First-principles data

Within GGA-PBEsol, Ir1 Ni7 (space group No. 123) is found to have a crystal density of 11.36 g/cm3, a ⟨d$_{NN}$⟩ of 2.431 angstrom, a lattice parameter a of 4.170 angstrom, a unit cell dimension c of 5.067 angstrom and an average Ni-site bond length (first coordination sphere) of 2.525 angstrom.